Q: What does r2SCAN+U+rVV10 shifted to the HSE06 gap give for rhombohedral Ca3VCl8 in #166?
A: The photon energy at which the direct absorption coefficient reaches 1 μm⁻¹ is 5.18 eV, the theoretical excess of the optical onset over the energy gap is 0.83 eV, the photon energy at which the direct absorption coefficient reaches 10 μm⁻¹ is 7.12 eV, the α at 589 nm (direct transitions only) is 0.00 per μm and the ideal PCE at 0.5 μm absorber thickness (direct transitions only) is 0.0 %.

Q: What does r2SCAN+rVV10 shifted to the HSE06 gap give for monoclinic C10H20O2 in #4?
A: The photon energy at which the direct absorption coefficient reaches 1 μm⁻¹ is 7.43 eV, the theoretical excess of the optical onset over the energy gap is 0.22 eV, the photon energy at which the direct absorption coefficient reaches 10 μm⁻¹ is 8.42 eV, the α at 589 nm (direct transitions only) is 0.00 per μm and the ideal PCE at 0.5 μm absorber thickness (direct transitions only) is 0.0 %.